Computed values

With harmonic transition-state theory on optB88-vdW//rev-vdW-DF2, we obtain for the reaction Al(CH3CH(CH2)CH3)3* + RuCl4* → Al(CH3CH(CH2)CH3)3Cl* + RuCl3* on Al/Ru-terminated RuAl(110) (remark: the same calculation in rev-vdW-DF2 missed its lab check on barriers; only an estimate, as no saddle converged; further bonds break past the saddle) a lg(kf/s⁻¹) at 200 °C, site-normalised, unit coverages of -3.6, a lg(kf/s⁻¹) at 300 °C, site-normalised, unit coverages of -0.6, a lg(kf/s⁻¹) at 400 °C, site-normalised, unit coverages of 1.5 and a log10(k_rev/s⁻¹) at 300 °C, per site at unit coverages of 8.0.